First-principles data

We ran HSE06 on Al on Si's site near the interface of nitrided SiO2 on the polar faces of 4H-SiC (3.1 Å into the 4H-SiC from interface 1, the Si face, (0001), of 4H-SiC against nitrided SiO2) (remark: one site in one model; shallow levels aren't counted) and found that its thermodynamically stable charge state with E<sub>F</sub> at the 4H-SiC valence band maximum is 0.00 e and its q at E<sub>F</sub> = E<sub>CBM</sub> (4H-SiC) is -1 e.